crystal  symmetry  theory  remark  heat of formation [eV atom⁻¹]
Si₄As₇N  R3, No. 146  vdW-DF2  -  0.33
Sc₃In₃Sn₂GeAl₃  P1̄, No. 2  OFR2  doubtful: it includes the strain energy of another functional's geometry  -0.32